DFT results

formula & case & functional & remark & stable charge across the gap of ZnO [e] \\
\hline
O vacancy near the a-Al2O3/ZnO(11-20) interface & 1.3 Å into the amorphous Al2O3 from interface 2, at a site bonded to 2 Al + 1 Zn & DFT (r2SCAN) & one site in one model; shallow levels aren't counted; a lower structure may be missing & 2 \\